Formula & Space group & System & Method & Result \\
\hline
HgZnCd$_4$Se$_5$Te & Cm & uniaxial ε_[001] = +3%, ε$_⊥$ = 0 & HSE06 & mean distance to the nearest neighbour 2.645 Å; shortest distance from Hg to its first shell of neighbours 2.690 Å; longest distance from Hg to its first shell of neighbours 2.805 Å \\
HfZrSnS₃Se₃ & Cm & same cell size and shape as HfZrTiS₃Se₃ & r2SCAN+D3(BJ) & mean distance to the nearest neighbour 2.561 Å; mean distance from the Sn site to its 6 nearest neighbours 2.615 Å \\
MnPd5P & P4/mmm & on the lattice of MnNi5P & GGA-PBEsol & mean distance to the nearest neighbour 2.292 Å; mean distance from the Pd site to its first shell of neighbours 2.391 Å \\
CoPtPd6Si8 & Pm & on the lattice of CoPtNi6Si8 & GGA-PBEsol & mean distance to the nearest neighbour 2.298 Å; mean distance from the Pd site to its 10 nearest neighbours 2.497 Å \\
InBaP & P6$_3$/mmc & cell parameters taken from BaAgP & GGA-PBEsol & mean distance to the nearest neighbour 2.831 Å; mean distance from the In site to its 3 nearest neighbours 2.557 Å \\
CrRuIrGa & R3m & +2% uniaxial strain along [1-100], other dimensions held & r²SCAN & mean distance to the nearest neighbour 2.592 Å; shortest distance from Ru to its first shell of neighbours 2.592 Å; longest distance from Ru to its first shell of neighbours 2.647 Å \\
Al$_3$Ni$_2$Co$_3$Ti$_2$ & P4mm & cell parameters taken from Ti$_2$Ru$_3$Ni$_2$Al$_3$ & r²SCAN & mean distance to the nearest neighbour 2.574 Å; mean distance from the Co site to its 14 nearest neighbours 2.759 Å \\
orthorhombic TiLaO$_3$ & Pnma & uniaxial ε_[001] = +1.6%, ε$_⊥$ = 0 & r²SCAN & mean distance to the nearest neighbour 2.113 Å; shortest distance from O to its first shell of neighbours 2.010 Å; longest distance from O to its first shell of neighbours 2.035 Å \\
Mg3ZnIn2P2N8 & P1 & on the lattice of Mg3ZnGa2P2N8 & HSE06 & mean distance to the nearest neighbour 1.770 Å; mean distance from the In site to its 4 nearest neighbours 2.100 Å \\
CoIr$_2$Nb & Ama2 & cell parameters taken from WIr$_2$Co & r²SCAN & mean distance to the nearest neighbour 2.597 Å; mean distance from the Nb site to its 12 nearest neighbours 2.688 Å \\
Ag$_3$LaO$_4$ & Pm$\bar{3}$n & cell parameters taken from LaCu$_3$O$_4$ & r²SCAN & mean distance to the nearest neighbour 2.087 Å; mean distance from the Ag site to its 4 nearest neighbours 2.030 Å \\
CH$_4$N$_2$Se & Pmc2$_1$ & +3.6% shear deformation between [100] and [001] & HSE06+D3 & mean distance to the nearest neighbour 1.160 Å; shortest distance from H to its first shell of neighbours 1.012 Å; longest distance from H to its first shell of neighbours 1.018 Å \\